First-principles data

Q: What does r²SCAN give for ordered SnS0.5Te0.5 in Pm (constrained to the Ge2STe lattice)?
A: The calculated electronic band gap is 0.0 eV.

Q: What does PBE give for Hf2ZrNbO8 in Pmm2 (+2.4% (010) biaxial strain, out-of-plane dimension fixed)?
A: The calculated electronic band gap is 0.0 eV.

Task: estimate the r²SCAN result for MnFe2CoB2 in Cm ((001) biaxial strain, ε = -1.6%).
Answer: calculated electronic band gap 0.0 eV

Task: estimate the PBEsol result for WVC2 in Pmm2 (+3% biaxial strain in the (001) plane, other dimensions held).
Answer: calculated electronic band gap 0.0 eV

Task: estimate the r²SCAN result for RuFe2Ni in P4/mmm (+1% strain applied along the [001] axis).
Answer: calculated electronic band gap 0.0 eV

Task: estimate the HSE06@PBE result for Li2TaNbO6 in R3 (+1% strain applied along the [0001] axis).
Answer: calculated electronic band gap 5.4 eV

Task: estimate the HSE03 result for stannite Cu2HgGeS4 in I-42m (+0.75% biaxial strain in the (001) plane).
Answer: calculated electronic band gap 0.8 eV
Measurements on unstrained Cu2HgGeS4 (high-temperature orthorhombic, Pmn21) find a band gap of 1.6 eV.

Task: estimate the LAK result for Ag6InSn in P4/mmm ((001) biaxial strain, ε = +3%).
Answer: calculated electronic band gap 0.0 eV

Q: What does r²SCAN give for InGa3As3Sb in Cm (+1.5% strain applied along the [001] axis)?
A: The calculated electronic band gap is 0.0 eV.

Q: What does WC give for SC16 gallium arsenide?
A: The calculated electronic band gap is 0.0 eV.
Measurements on GaAs (phase not stated) find a band gap of 1.43 eV (near room temperature).

Q: What does LDA give for Al3B5N8 in Pmm2 (at p = 2 GPa)?
A: The calculated electronic band gap is 2.7 eV.

Q: What does PBEsol give for Ga6AlP2As5 in Cm?
A: The calculated electronic band gap is 0.9 eV.